barium strontium oxide BaSr2O3 in Immm, no. 71
functional: DFT-r2SCAN
high-frequency dielectric constant ε∞: 3.66
min ω_opt(Γ): 76 cm^-1
highest Γ-point phonon frequency including LO–TO splitting: 455 cm^-1

tantalum gold carbide Ta2Au2C in P-3m1, no. 164
functional: DFT-r2SCAN
formation energy per atom: -0.40 eV atom⁻¹

hafnium vanadium oxide HfVO4 in C2/m, no. 12
functional: DFT-r2SCAN
mass density: 6.52 g/cc
energy above the lowest-energy combination of other phases: 82 meV/atom
cohesive energy per atom: 6.87 eV atom⁻¹

SrThBi2 in R-3m
functional: r²SCAN+rVV10
atomic volume: 36.5 Å^3/atom

barium nickel iridium oxide Ba2NiIrO6 in P3m1, no. 156
functional: r²SCAN+U
remark: the magnetic order is undecided
maximum on-site magnetic moment: 1.75 Bohr magnetons
saturation magnetization: 0.18 T
magnitude of the spin polarization at the Fermi level: 3 %
FM stabilisation energy against the most favourable competing order: -5 meV per magnetic atom

CsAl2SbTe2 in P-4m2
functional: optB86b-vdW
formation energy per atom: -0.59 eV atom⁻¹

CoSbSe in P2_13, no. 198
functional: r²SCAN+rVV10
bulk elastic modulus: 115 GPa

ScGaO3 in P63/mmc
functional: DFT-r2SCAN
atomic volume: 11.0 Å^3/atom